Calculations on tricarbonyl(trimethylenemethane)ruthenium adsorbed on a full inhibitor layer of (dimethylamino)trimethylsilane (bound by SiMe3(NMe2) + H* → SiC3H9* + C2H7N; 2.8 per nm²), less one molecule per cell, on amorphous SiO2 surface with an OH density of 4.1 nm⁻² (1.45 nm² surface unit cell) with optB88-vdW//r2SCAN+rVV10 (remark: not checked against measurements; one patch of a glass that a learned potential made; the slab has a lower form) yield an adsorption energy for molecular (undissociated) adsorption, negative if favorable of -0.85 eV.

Calculations on an O atom (bonded to 2 In and 1 Ga; 3.40 Å from the defect) at an O vacancy holding one H (charge +1; as H on metal; the missing O was bonded to 2 In and 2 Zn; nearest metals In at 1.9 Å, In at 2.4 Å, Zn at 2.8 Å, Zn at 2.8 Å and Zn at 3.0 Å) in InGaZnO4 (amorphous, quench rate = 270 K/ps) with DFT (r2SCAN) (remark: not checked against measurements; a learned potential made the glass; without the cell's charged background, about 0.2 eV higher per unit of positive charge; with the core hole its sign may differ) yield an initial-state O 1s core-level shift (CLS) from the mean O binding energy in the defect-free film of 0.22 eV and an initial-state ΔBE(O 1s) vs. the same atom without the defect of 0.09 eV.

Calculations on adsorbed Al(CH3)Cl on Ru(0001) with rev-vdW-DF2 (remark: some starts fell apart, so it may be short-lived) yield a nearest-neighbour Al_ads–Ru_surf distance of 2.56 Å, a nearest-neighbour Cl_ads–Ru_surf distance of 2.47 Å, an intramolecular Al–C bond length of the adsorbed species of 1.96 Å, an intramolecular C–H bond length of the adsorbed species of 1.10 Å and an intramolecular Al–Cl bond length of the adsorbed species of 2.33 Å.

With DFT (r2SCAN), we obtain for Al_Hf-Al_Hf in monoclinic HfO2 (in the q = -2 charge state) a Bader partial charge q on one oxygen atom lying 4.4 Å from the defect center of -1.31 e.

Calculations on a surface O atom (bonded to 3 Mo, and to Ru of the adsorbate; 0.1 Å above the adsorbate-free surface's top heavy atom) beside reacted (benzene)(1,3-cyclohexadiene)ruthenium (split into C6H8Ru (on Mo and O) and C6H6 (with no bond to the surface)) on Mo(110)-(2×1) with 0.5 ML of O in threefold hollow sites (θ = 0.89 nm⁻²) with RPBE ΔSCF on r2SCAN+rVV10 geometries (remark: its lab check passed, but had no case like this; other products may be lower) yield an O 1s binding energy (referenced to the Fermi level, calibrated to one measured line) of 530.66 eV.

Calculations on B on Si's site next to N on Si's site in diamond cubic Si (Fd-3m) (charge -1, spin 1/2, about C3v symmetry, nucleus: Si with 4 Si at 2.36 Å, 5.59 Å from the atom with the most spin, mean of 3 alike) with PBEsol on HSE06 geometries (remark: sensitive to the k-mesh; the isotropic part lacks core polarization) yield a ²⁹Si isotropic hyperfine coupling constant of -23.6 MHz and an anisotropic HF interaction constant b for ²⁹Si (defined by A∥ = a + 2b) of -1.04 MHz.